{"formula": "CrMn8", "sg": "I4/mmm", "xc": "r2SCAN", "remark": "doubtful: a missing or small moment may come from starting with too little spin, or none", "mean atomic volume [Å³ per atom]": 10.6}